[PBE0-D3(BJ)//ωB97X-D3(BJ)] gas-phase dissociation GaH(OiPr) → GaH + OiPr (remark: not checked against measurements): D_0 = 2.34 eV
[r²SCAN-D4//ωB97X-D3(BJ)] the gas-phase dissociation SiH(OMe)2 → Si(OMe)2 + H (remark: not checked against measurements): D_0 = 1.92 eV